Calculated properties

According to HSE, Bi1 Se2 Tl1 (space group No. 166) (at a pressure of 1.5 GPa) has a theoretical minimum direct band gap of 0.460 eV.
At the PBE0@PBE level, BaPbSi2O6 (space group Amm2) shows a theoretical minimum direct band gap of 5.367 eV.